Computed values

With r²SCAN, we obtain for the (101) surface of Fe2Pt5Ni3 [P4/mmm] (10.6 Å film) a nearest-neighbor distance averaged over all atoms of 2.554 angstrom, an extent of the slab's atomic coordinates along the surface normal of 9.953 angstrom and a shortest interatomic distance of 2.428 angstrom.
Calculations on Al₅PRu₆ [Immm] with HSE (remark: doubtful: it includes the strain energy of another functional's geometry) yield a formation energy from the elements of -0.86 eV per atom.
Calculations on CrHfP [Pnma] with rMS-RPBEl yield a DOS near EF (about ±0.4 eV) of 0.695 states/eV per atom, a spin polarisation in the vicinity of the Fermi level of 38.89 % and a largest local spin magnetic moment μ_spin of 1.186 μB.
With r²SCAN, we obtain for Cd substituting for Mg (14-fold site) in Mg4Sc5Al [P4/mmm] (1 in 16) a unit-cell edge length a of 3.529 angstrom, a lattice parameter c of 17.90 angstrom, a mean dopant–neighbour distance over the 14 closest atoms of 3.278 angstrom and a lattice volume change on a per-atom basis of -0.398 %.
With LDA, we obtain for substitutional germanium on the molybdenum site in α-molybdenum trioxide [Pnma] (25% Ge doping) a computed E_gap (HOMO-LUMO) of 0.000 eV.
Calculations on the (100) surface plane of AgAu₆In₂ [P4₂/mnm] (13.3 Å thick film) with PET-OMAD-S (machine-learned potential) yield a surface formation energy of 1.02 J m-2.
Calculations on the (001) surface of RhIn4 [P4/mmm] (17.9 Å film) with HSE (remark: doubtful: it includes the strain energy of another functional's geometry) yield a surface formation energy of 0.58 J m-2.
With SevenNet-0 (machine-learned potential), we obtain for Ga₆LaNiPt₃ [P-6m2] a shear modulus (VRH average) of 21.17 GPa, a modulus of elasticity (Hill average) of 59.86 GPa, a C11 of 143.1 GPa, a C12 of 100.4 GPa, a C13 of 106.1 GPa and a C33 of 135.4 GPa.
With HSE, we obtain for the (110) surface of RbScO2 [I-42d] (8.4 Å film) a surface formation energy of 0.99 J m-2.
Calculations on O₈SiSn₆ [F-43m] with HSE yield a computed widest gap in the density of states around EF of 2.249 eV and a computed E_gap (HOMO-LUMO) of 2.249 eV.
With SevenNet-0 (machine-learned potential), we obtain for HfIrSi₂Y₂ [P-4m2] a mean atomic volume of 20.3 Å3/atom.
With LDA, we obtain for MgRhZr₂ [P4mm] a DOS near EF (about ±0.2 eV) of 0.505 states/eV per atom and a mean Fermi speed of 3.775 10⁵ m/s.
Calculations on Br substituting for S in a sheet of Mo2SSe2Te (25% Br) with HSE12s yield a cell spin magnetic moment of 1 μB and a largest local spin magnetic moment μ_spin of 0.872 μB.
Calculations on a neutral yttrium vacancy defect in In₃RuY [Pm-3m] (30-atom simulation cell) with HSE yield a DOS near EF (about ±0.4 eV) of 0.385 states/eV per atom.
Calculations on substitutional bismuth on the molybdenum site in Mo₂N₄TaW [P-3m1] (1 out of 8) with HSE yield a DOS near EF (about ±0.4 eV) of 0.297 states/eV per atom.
With HSE06+D3, we obtain for As substituting for S in SiSSe [C2/m] (25% As) a computed widest gap in the density of states around EF of 1.598 eV, a computed E_gap (HOMO-LUMO) of 1.598 eV, a cell spin magnetic moment of 1 μB and a largest local spin magnetic moment μ_spin of 0.379 μB.
With PET-OMAD-S (machine-learned potential), we obtain for the (100) surface plane of Pb₄S₅Sn [C2/m] (12.0 Å thick film) a surface formation energy of 0.45 J m-2.
Calculations on the (10-10) surface of TiNbGe [P-62m] (5.9 Å film) with r²SCAN yield a WF of 3.98 eV.
Calculations on HgP₂ [P6₃/mmc] with GGA-PBEsol yield a unit-cell edge length a of 3.231 angstrom, a lattice parameter c of 14.30 angstrom, a mass per unit volume of 6.741 g cm⁻³, a nearest-neighbor distance averaged over all atoms of 2.573 angstrom and a shortest interatomic distance of 2.244 angstrom.
Calculations on substitutional oxygen on the carbon site in Sc₂C (discandium carbide) [P-3m1] (1 out of 9) with r²SCAN yield a unit-cell edge length a of 3.307 angstrom, a lattice parameter c of 5.600 angstrom, a mean dopant–neighbour distance over the 6 closest atoms of 2.284 angstrom and a lattice volume change on a per-atom basis of -2.018 %.
Calculations on a neutral indium vacancy defect (6-fold site) in Au₃In₃PdSn₂ [P3m1] (36-atom simulation cell) with r²SCAN yield a DOS near EF (about ±0.4 eV) of 0.358 states/eV per atom.
With r²SCAN, we obtain for substitutional rhenium on the palladium site in MoSi2-type PdTi₂ (1 out of 9) a substitution energy of 0.46 eV.
With HSE, we obtain for a neutral Te vacancy (site 1 of 3) in Pb5CdSe3Te3 [P3m1] (36-atom cell) a computed widest gap in the density of states around EF of 0.463 eV and a computed E_gap (HOMO-LUMO) of 0.463 eV.
With vdW-DF, we obtain for ordered Ba₀.₅Sr₁.₅Zn [P4mm] (remark: doubtful: it includes the strain energy of another functional's geometry) a formation energy from the elements of -0.14 eV per atom.
Calculations on CuH₂K [I-42d] with DD-r2SCANH yield a computed band gap of 3.92 eV.
Calculations on a neutral xenon interstitial in BaF₆MnZn [P312] (27-atom simulation cell) with WC yield a computed widest gap in the density of states around EF of 2.243 eV and a computed E_gap (HOMO-LUMO) of 2.243 eV.
Calculations on Ti2CuAl3 [P63/mmc] with EAM (force field) (remark: doubtful: it relaxed to a cell whose proportions differ from the given one's by over 8%) yield a C44 of 19.13 GPa, a maximum phonon frequency at Γ (simulation cell) of 423.3 cm-1, a ν (Hill average) of 0.362, a polycrystalline P-wave velocity of 4.908 km s⁻¹, a polycrystalline transverse sound velocity of 2.281 km s⁻¹ and a Debye temperature ΘD from the average sound velocity of 302.9 K.
Calculations on substitutional boron on the carbon site in C₂Ta₃Zn [P6₃/mmc] (1 out of 16) with r²SCAN yield a unit-cell edge length a of 3.150 angstrom, a lattice parameter c of 18.54 angstrom, a mean dopant–neighbour distance over the 6 closest atoms of 2.220 angstrom and a lattice volume change on a per-atom basis of 0.365 %.
Calculations on Br₆Mg₂V [C2/m] with r2SCAN+D3(BJ) (remark: doubtful: differences from other cells or methods may come from unequal k-meshes, smearings or other settings) yield a directionally averaged hole effective mass (harmonic mean) of 3.774 m0.
Calculations on LiNbO3-type zinc metagermanate [R3c] with HSE yield a mean atomic volume of 9.5 Å3/atom.
Calculations on substitutional chlorine on the nitrogen site in NOY₂ [R-3m] (1 out of 7) with HSE yield a DOS near EF (about ±0.4 eV) of 0.216 states/eV per atom.
With HSE, we obtain for Bi substituting for Se (site 3 of 7) in Cd5Zn2Se7 [R3m] (1 in 21) a substitution energy of 2.69 eV.